* Ga4Al4PAs7 in R3, substitutional tin on the aluminum site (site 2 of 2), 1 in 8: r²SCAN+D3(BJ) substitutional energy 1.3 eV
* Ca4Mg6ZnIn3 in P1: PET-MAD-S 1.6 (machine-learned potential) formation energy from the elements -0.3 eV/atom
* Sc2S3 in Fddd, substitutional antimony on the scandium site (site 1 of 2), 1 in 16: HSE06 substitutional energy 5.2 eV
* YPt2B2C in I4/mmm: r2SCAN density of states within about 0.4 eV of the Fermi energy 0.304 states/eV per atom